Calculated properties

[vdW-DF-cx] Ba2Cu2STeSe (Cm) (remark: doubtful): hole mass (harmonic mean over directions) = 0.541 m_e
[r²SCAN+D3(BJ)] Bi2OS2 (Ibam), sheared by +3% between the [100] and [001] axes (remark: without LO-TO splitting): top optical phonon = 452 cm-1
[SevenNet-l3i5 (machine-learned potential)] Pb3CdTe4 (Pmmm): volume = 34 Å³/atom
[DFT-HSE06] Cd2HfSnO6 (R3), +3% biaxial strain parallel to (0001): theoretical smallest direct gap = 3.276 eV
[BLYP] TiMo2Al9 (Fmmm): density of states within about 0.4 eV of the Fermi level = 0.377 states/eV per atom
[vdW-DF-cx] ScAuTe2 (R-3m): energy of formation = -0.6 eV/atom
[SCAN+rVV10] YFe2Ga2C (P4/mmm) (remark: doubtful: it includes the strain energy of another functional's geometry): energy of formation = -0.3 eV/atom
[DFT-PBEsol] BaZnSn (P63/mmc): energy of formation = -0.5 eV/atom
[DFT (LDA)] Sc2AlN3 (Cmcm) (remark: doubtful: it includes the strain energy of another functional's geometry): energy of formation = -2.0 eV/atom
[DFT-PBEsol] Sc3C (R-3m): resistivity times mean free path, ρλ (mean over directions) = 19.11 10⁻¹⁶ Ω m², resistivity times mean free path, ρλ (in the basal plane) = 17.25 10⁻¹⁶ Ω m², resistivity times mean free path, ρλ (along c) = 24.35 10⁻¹⁶ Ω m², Poisson's ratio (Hill average) = 0.343
[DFT-r2SCAN] LaSnSbSe6 (P312): lowest optical phonon at the zone centre (negative if imaginary) = 42.64 cm⁻¹
[DD-RSH-CAM] gamma-indium monoselenide (R3m): theoretical band gap = 1.5 eV; vs measured: band gap = 1.25 eV (γ, single crystal, 298 K, PL peak energy, exfoliated multilayer flake about 20 nm thick, photoluminescence)
[optB88-vdW] W3Si4 (I4/mmm), +1.12% shear strain between [110] and [001]: theoretical band gap = 0.0 eV
[DFT-HSE06] MgLa2Zn (Fm-3m) (remark: without LO-TO splitting): top optical phonon = 201 cm-1
[DFT-PBEsol] PbSi3CGe3 (Amm2), +1.5% biaxial strain parallel to (010): density of states within about 0.2 eV of the Fermi level = 0.283 states/eV per atom, energy relative to the unstrained cell = 1.820 meV/atom, mean in-plane stress, positive in tension = 1.046 GPa
[DFT-HSE06] Sc2BAlN4 (P3m1): energy of formation = -1.1 eV/atom
[BEEF-vdW] NbTaSi2C4 (P3m1), uniaxial strain ∥ [11-20]: -0.8%: density of states within about 0.2 eV of the Fermi level = 0.393 states/eV per atom, energy relative to the unstrained cell = 0.849 meV/atom, uniaxial stress, positive in tension = -2.607 GPa
[DFT-r2SCAN] Bi2O2Te (bismuth oxytelluride) (I4/mmm), -1.6% biaxial strain parallel to (110): lowest optical phonon at the zone centre (negative if imaginary) = 26.50 cm⁻¹
[SevenNet-0 (machine-learned potential)] Ge4S2SeTe (P4mm): energy of formation = -0.2 eV/atom
[DFT-HSE06] Dy2CN2O2 (P-3m1), with the lattice vectors of La2CN2O2: net moment = 1.4 μB/atom
[r²SCAN+rVV10] VPb2I6 (C2/m), on the lattice of VSn2I6: theoretical band gap = 1.9 eV
[AM05] SrNi2As2 (I4/mmm) (remark: doubtful: it relaxed to a cell whose proportions differ from the given one's by over 8%): density of states within about 0.2 eV of the Fermi level = 0.538 states/eV per atom
[DFT-r2SCAN] CoSi (Pnma): volume = 11 Å³/atom
[mBEEF] Pb2Se3 (R-3m): density of states within about 0.2 eV of the Fermi level = 0.542 states/eV per atom